Crystal & Case & Theory & Remark & Result \\
\hline
Si–O bond cleavage in Si(OH)F$_2$-OSi(OH)$_3$ (a cluster model of SiO$_2$) by F⁻ in aqueous solution & 3 extra explicit H2O, [etchant] = 1 M, associative pathway & r²SCAN-D4/SMD//B3LYP-D4 & this method missed its lab check; the change with temperature is unreliable & per-bond log10 TST rate (rate in s⁻¹) for 1 M etchant at T = 80 °C 3.6 \\
Ge–Si bond cleavage in GeF$_3$-SiH$_3$ (a cluster model of SiGe) by F⁻ in aqueous solution & 3 extra explicit H2O, [etchant] = 1 M, associative pathway & LC-ωPBE-D3(BJ)/SMD//B3LYP-D4 & this method missed its lab check; the change with temperature is unreliable; ωB97M-V's barriers for Ge and SiGe are far above those from measured etch rates & per-bond log10 TST rate (rate in s⁻¹) for 1 M etchant at T = 80 °C -12.1 \\
aqueous cleavage of the Si-O bond of Si(OH)-O at a corner of the prism Si6O9, on the edge between its two triangles, whose other corners bear H (a cluster model of SiO2) by HF & 3 extra explicit H2O, [etchant] = 1 M, associative pathway & ωB97M-V/C-PCM//B3LYP-D4 & this method missed its lab check; the change with temperature is unreliable & per-bond log10 TST rate (rate in s⁻¹) for 1 M etchant at T = 80 °C 1.8 \\
aqueous-phase rupture of the Si–O linkage by H$_3$PO$_4$ in SiF$_3$-OAs(OH)$_2$ (a cluster mimicking oxide doped with arsenic) & 3 extra explicit H2O, [etchant] = 1 M, associative pathway & ωB97M-V/C-PCM//B3LYP-D4 & this method missed its lab check; the change with temperature is unreliable & per-bond log10 TST rate (rate in s⁻¹) for 1 M etchant at T = 80 °C 3.3; per-bond log10 TST rate (rate in s⁻¹) for 1 M etchant at T = 160 °C 2.9 \\
W-O bond breaking by HF(aq) in WO$_3$ modeled as a WO$_2$(OH)-OWO$_2$OH cluster & 3 additional explicit water molecules, 1 M etchant, pathway in which the metal first binds the incoming group & PBE0-D3(BJ)/SMD//B3LYP-D4 & this method missed its lab check; the change with temperature is unreliable; the metal has fewer neighbors than in many solids, so may react far more easily than its film; the metal may hold too few waters; ωB97M-V's barriers on metals are below measured ones; forms with a further bridge, which can be much lower, were left out & per-bond log10 TST rate (rate in s⁻¹) for 1 M etchant at T = 80 °C 6.7 \\
aqueous cleavage of the Ti-O bond of Ti(OH)3-OSi(OH)3 (a cluster model of a silicate of Ti) by acid hydrolysis with H3O⁺ & 3 extra explicit H2O, [etchant] = 1 M, hydrolysis pathway & ωB97M-V/C-PCM//B3LYP-D4 & this method missed its lab check; the change with temperature is unreliable; the metal has fewer neighbors than in many solids, so may react far more easily than its film; the metal may hold too few waters; ωB97M-V's barriers on metals are below measured ones; forms with a further bridge, which can be much lower, were left out & per-bond log10 TST rate (rate in s⁻¹) for 1 M etchant at T = 80 °C 5.7; per-bond log10 TST rate (rate in s⁻¹) for 1 M etchant at T = 160 °C 5.0 \\
the aqueous oxidation of the Si-H bond of Si(SiH3)2F-H (a cluster model of silicon) by peracetic acid & 3 further explicit waters, etchant at 1 mol/L, multistep oxidation & r²SCAN-D4/SMD//B3LYP-D4 & this method missed its lab check; the change with temperature is unreliable & per-bond log10 TST rate (rate in s⁻¹) for 1 M etchant at T = 80 °C 5.3 \\
aqueous cleavage of the B-O bond of B(OH)2-OSi(OH)3 (a cluster model of borosilicate glass) by water (helped by ethylenediamine) & 3 extra explicit H2O, [etchant] = 1 M, associative pathway & ωB97M-V/C-PCM//B3LYP-D4 & this method missed its lab check; the change with temperature is unreliable & per-bond log10 TST rate (rate in s⁻¹) for 1 M etchant at T = 80 °C 5.4 \\
Ga–O bond cleavage in GaF$_2$(H$_2$O)-OGa(OH)$_2$(H$_2$O) (a cluster model of Ga$_2$O$_3$) by F⁻ in aqueous solution & 3 additional explicit water molecules, 1 M etchant, pathway in which the metal first binds the incoming group & LC-ωPBE-D3(BJ)/SMD//B3LYP-D4 & this method missed its lab check; the change with temperature is unreliable; the metal has fewer neighbors than in many solids, so may react far more easily than its film; the metal may hold too few waters; ωB97M-V's barriers on metals are below measured ones; forms with a further bridge, which can be much lower, were left out & per-bond log10 TST rate (rate in s⁻¹) for 1 M etchant at T = 80 °C 7.9 \\
oxidation by aqueous H$_2$O$_2$ of the Si–Si bond in silicon modeled as a SiHF$_2$–SiH$_3$ cluster & stepwise oxidation mechanism, 3 additional explicit waters, etchant concentration 1 mol/L & PBE0-D3(BJ)/SMD//B3LYP-D4 & this method missed its lab check; the change with temperature is unreliable & per-bond log10 TST rate (rate in s⁻¹) for 1 M etchant at T = 80 °C 4.2 \\
the aqueous cleavage of the Si-N bond of Si(OH)3-NHCH3 (a cluster model of SiCN) by water & 3 further explicit waters, in pure water, associative path & LC-ωPBE-D3(BJ)/SMD//B3LYP-D4 & this method missed its lab check; the change with temperature is unreliable; ωB97M-V's Si-N barriers are far below those from measured etch rates & lg(k/s⁻¹) per bond from Eyring theory in pure H2O at 80 °C 4.0; lg(k/s⁻¹) per bond from Eyring theory in pure H2O at 160 °C 3.9 \\
aqueous cleavage of the Si-O bond of Si(OH)3-OH by H2O2 (keeping its O-O bond) & 3 extra explicit H2O, [etchant] = 1 M, associative pathway & r²SCAN-D4/SMD//B3LYP-D4 & this method missed its lab check; the change with temperature is unreliable & per-bond log10 TST rate (rate in s⁻¹) for 1 M etchant at T = 80 °C 2.3 \\
the aqueous oxidation of the Si-Si bond of Si(OH)3-SiH2OH (a cluster model of silicon) by HO2⁻ & 3 further explicit waters, etchant at 1 mol/L, multistep oxidation & DLPNO-CCSD(T)/CBS//B3LYP-D4 plus ωB97M-V/SMD solvation & this method missed its lab check; the change with temperature is unreliable; rough, as its top isn't a saddle & per-bond log10 TST rate (rate in s⁻¹) for 1 M etchant at T = 80 °C 8.5 \\
oxidative attack by aqueous H$_2$O$_2$ on the Ge–H bond of the Ge model cluster GeH(GeH$_3$)$_2$-H & one-step oxidation pathway at c$_{etchant}$ = 1 M, model with 4 additional explicit H₂O & r²SCAN-D4/SMD//B3LYP-D4 & this method missed its lab check; the change with temperature is unreliable; B3LYP-D4 and ωB97M-V disagree, so the saddle may be misplaced; ωB97M-V's barriers for Ge and SiGe are far above those from measured etch rates & per-bond log10 TST rate (rate in s⁻¹) for 1 M etchant at T = 80 °C -1.6 \\
Ta–N bond-breaking reaction of TaO(OH)$_2$-NHTaO(OH)$_2$ (a cluster representing an oxidized tantalum nitride surface) with F⁻ in water & 3 additional explicit water molecules, 1 M etchant, pathway in which the metal first binds the incoming group & PBE0-D3(BJ)/SMD//B3LYP-D4 & this method missed its lab check; the change with temperature is unreliable; the metal has fewer neighbors than in many solids, so may react far more easily than its film; the metal may hold too few waters; ωB97M-V's barriers on metals are below measured ones; forms with a further bridge, which can be much lower, were left out & per-bond log10 TST rate (rate in s⁻¹) for 1 M etchant at T = 80 °C 6.6 \\
breaking of the silicon-silicon bond in Si(SiH$_3$)(OH)$_2$-SiH$_3$ (a molecular model of silicon) by the H$_2$F$_3$⁻ ion in water & 3 extra explicit H2O, [etchant] = 1 M, associative pathway & PBE0-D3(BJ)/SMD//B3LYP-D4 & this method missed its lab check; the change with temperature is unreliable & per-bond log10 TST rate (rate in s⁻¹) for 1 M etchant at T = 80 °C 3.3 \\
In-Sb bond breaking by HBr(aq) in InSb modeled as an InCl$_2$(H$_2$O)-SbH$_2$ cluster & reactants plus 3 explicit H2O, preformed etchant complex conc. 1 M, incoming group attaches to the metal first & PBE0-D3(BJ)/SMD//B3LYP-D4 & this method missed its lab check; the change with temperature is unreliable; the metal has fewer neighbors than in many solids, so may react far more easily than its film; the metal may hold too few waters; ωB97M-V's barriers on metals are below measured ones & log10 of the reaction rate per bond in 1/s from the Eyring equation at 80 °C with the preassociated etchant complex at 1 M 0.8 \\
aqueous cleavage of the Si-H bond of Si(OSiH3)3-H (a cluster model of silicon's native oxide) by water (helped by H3PO4) & 3 extra explicit H2O, [etchant] = 1 M, associative pathway & r²SCAN-D4/SMD//B3LYP-D4 & this method missed its lab check; the change with temperature is unreliable & per-bond log10 TST rate (rate in s⁻¹) for 1 M etchant at T = 80 °C -2.2; per-bond log10 TST rate (rate in s⁻¹) for 1 M etchant at T = 160 °C -1.4 \\
Ge–Si bond cleavage in GeH$_2$(OH)-SiH$_3$ (a cluster model of SiGe) by F⁻ in aqueous solution & 3 extra explicit H2O, [etchant] = 1 M, associative pathway & ωB97M-V/C-PCM//B3LYP-D4 & this method missed its lab check; the change with temperature is unreliable; ωB97M-V's barriers for Ge and SiGe are far above those from measured etch rates & per-bond log10 TST rate (rate in s⁻¹) for 1 M etchant at T = 80 °C -7.3 \\
the aqueous cleavage of the Si-Si bond of Si(SiH3)F2-SiH3 (a cluster model of silicon) by water (helped by NH3) & 3 further explicit waters, etchant at 1 mol/L, associative path & PBE0-D3(BJ)/SMD//B3LYP-D4 & this method missed its lab check; the change with temperature is unreliable & per-bond log10 TST rate (rate in s⁻¹) for 1 M etchant at T = 80 °C 6.3 \\
aqueous cleavage of the Ge-O bond of Ge(OH)3-OSiH3 (a cluster model of SiGe's oxide) by acetic acid & 3 extra explicit H2O, [etchant] = 1 M, associative pathway & LC-ωPBE-D3(BJ)/SMD//B3LYP-D4 & this method missed its lab check; the change with temperature is unreliable & per-bond log10 TST rate (rate in s⁻¹) for 1 M etchant at T = 80 °C 2.9 \\
Si-N cleavage reaction in silicon nitride wet etching by aqueous NH$_2$O⁻ (model cluster Si(NHSiH$_3$)$_2$F-NHSiH$_3$) & 3 extra explicit H2O, [etchant] = 1 M, associative pathway & PBE0-D3(BJ)/SMD//B3LYP-D4 & this method missed its lab check; the change with temperature is unreliable; ωB97M-V's Si-N barriers are far below those from measured etch rates & per-bond log10 TST rate (rate in s⁻¹) for 1 M etchant at T = 80 °C 4.5 \\
the aqueous cleavage of the In-N bond of In(OH)2(H2O)-NH2 (a cluster model of InN) by water & 3 further explicit waters, in pure water, hydrolysis & PBE0-D3(BJ)/SMD//B3LYP-D4 & this method missed its lab check; the change with temperature is unreliable; the metal has fewer neighbors than in many solids, so may react far more easily than its film; the metal may hold too few waters; ωB97M-V's barriers on metals are below measured ones & lg(k/s⁻¹) per bond from Eyring theory in pure H2O at 80 °C 6.2; lg(k/s⁻¹) per bond from Eyring theory in pure H2O at 160 °C 5.9 \\
aqueous cleavage of the B-O bond of B(OH)2-OPO(OH)2 (a cluster model of borophosphosilicate glass) by water (helped by H3PO4) & 3 extra explicit H2O, [etchant] = 1 M, associative pathway & PBE0-D3(BJ)/SMD//B3LYP-D4 & this method missed its lab check; the change with temperature is unreliable & per-bond log10 TST rate (rate in s⁻¹) for 1 M etchant at T = 80 °C 8.2; per-bond log10 TST rate (rate in s⁻¹) for 1 M etchant at T = 160 °C 7.6 \\
aqueous cleavage of the Ge-O bond of GeH2(GeH3)-OH (a cluster model of germanium) by HF2⁻ & 3 extra explicit H2O, [etchant] = 1 M, associative pathway & r²SCAN-D4/SMD//B3LYP-D4 & this method missed its lab check; the change with temperature is unreliable; rough, as its top isn't a saddle & per-bond log10 TST rate (rate in s⁻¹) for 1 M etchant at T = 80 °C 3.4 \\
the aqueous cleavage of the Si-N bond of Si(NHSiH3)2(OH)-NHSiH3 (a cluster model of silicon nitride) by water (helped by HF) & 3 further explicit waters, etchant at 1 mol/L, associative path & ωB97M-V/C-PCM//B3LYP-D4 & this method missed its lab check; the change with temperature is unreliable; ωB97M-V's Si-N barriers are far below those from measured etch rates & per-bond log10 TST rate (rate in s⁻¹) for 1 M etchant at T = 80 °C 1.3 \\
cleavage of the Si–Si bond in the Si cluster model Si(SiH$_3$)$_2$(OH)-SiH$_3$ by HF in water & 4 extra explicit H2O, [etchant] = 1 M, associative pathway & LC-ωPBE-D3(BJ)/SMD//B3LYP-D4 & this method missed its lab check; the change with temperature is unreliable & per-bond log10 TST rate (rate in s⁻¹) for 1 M etchant at T = 80 °C -5.0 \\
the aqueous cleavage of the Ge-Ge bond of Ge(GeH3)F2-GeH3 (a cluster model of germanium) by F⁻ & 3 further explicit waters, etchant at 1 mol/L, associative path & PBE0-D3(BJ)/SMD//B3LYP-D4 & this method missed its lab check; the change with temperature is unreliable; B3LYP-D4 and ωB97M-V disagree, so the saddle may be misplaced; ωB97M-V's barriers for Ge and SiGe are far above those from measured etch rates & per-bond log10 TST rate (rate in s⁻¹) for 1 M etchant at T = 80 °C -8.4 \\
cleavage of the Zn–O bond of the Zn(OH)(H$_2$O)$_2$–OGa(OH)$_2$(H$_2$O) cluster by HF in aqueous solution (model of In, Ga, Zn or Sn oxide, e.g. IGZO or ITO) & 3 additional explicit water molecules, 1 M etchant, pathway in which the metal first binds the incoming group & LC-ωPBE-D3(BJ)/SMD//B3LYP-D4 & this method missed its lab check; the change with temperature is unreliable; the metal has fewer neighbors than in many solids, so may react far more easily than its film; the metal may hold too few waters; ωB97M-V's barriers on metals are below measured ones; forms with a further bridge, which can be much lower, were left out & per-bond log10 TST rate (rate in s⁻¹) for 1 M etchant at T = 80 °C 8.6 \\
aqueous cleavage of the Si-O bond of Si(OSi(OH)3)(OH)2-OSi(OH)3 (a cluster model of SiO2) by HF2⁻ & 3 extra explicit H2O, [etchant] = 1 M, associative pathway & LC-ωPBE-D3(BJ)/SMD//B3LYP-D4 & this method missed its lab check; the change with temperature is unreliable & per-bond log10 TST rate (rate in s⁻¹) for 1 M etchant at T = 80 °C 5.5 \\
aqueous cleavage of the Si-F bond of Si(OSiH3)2(OH)-F (a cluster model of fluorinated SiO2) by water & pure water, 3 explicit water molecules added, via the associative pathway & ωB97M-V/C-PCM//B3LYP-D4 & this method missed its lab check; the change with temperature is unreliable & lg(k/s⁻¹) per bond from Eyring theory in pure H2O at 80 °C 0.0; lg(k/s⁻¹) per bond from Eyring theory in pure H2O at 160 °C 0.6 \\
the aqueous cleavage of the Si-O bond of Si(OH)3-OSiH3 (a cluster model of SiO2) by HF2⁻ & 4 further explicit waters, etchant at 1 mol/L, associative path & r²SCAN-D4/SMD//B3LYP-D4 & this method missed its lab check; the change with temperature is unreliable & per-bond log10 TST rate (rate in s⁻¹) for 1 M etchant at T = 80 °C 4.6 \\